DFT results

At the DFT (PBE) level, Ga5AlSb6 (C222) ((001) plane strained biaxially by -4.5%) shows a lattice parameter a of 5.940 Å, a unit-cell edge length b of 17.81 Å, a c-axis lattice parameter of 6.455 Å, a ρ of 5.378 g/cc, a mean nearest-neighbor separation of 2.647 Å and a d_min(Al–first shell) of 2.653 Å. At the DFT (PBEsol) level, Lu2Pt8GaSb (R3m) shows a lattice parameter a of 5.287 Å, a c-axis lattice parameter of 26.19 Å, a ρ of 16.52 g/cc and a mean nearest-neighbor separation of 2.724 Å.